formula & space group & method & remark & result \\
\hline
hexagonal OSnTi₆ & P6₃/m & DFT (r2SCAN) & the magnetic order is undecided & largest atomic moment 0.68 μB; magnetisation 0.06 T; size of the spin polarisation at Fermi level 21 %; lead of parallel spins over the best other order -6.7 meV per magnetic atom \\
V₂AlC(0001)/AlGaAs₂(100) [zincblende (110)] interface & - & r2SCAN+rVV10 & this method failed a lab check: work of separation & work of separation 3.01 J/m² \\
P4/nmm AgLaOS(102) on P4/nmm PrSF(001) & - & r2SCAN+rVV10 with HSE06 band edges & 4f levels left out & valence offset (film less substrate) 0.826 eV; conduction offset (film less substrate) 1.14 eV \\
Pm-3m SrTiO3(110) on Pnma CaSnO3(001), fit 3 & - & r2SCAN+rVV10 & - & work of separation 2.89 J/m²; shortest distance across 1.97 Å; interface dipole -0.125 eV \\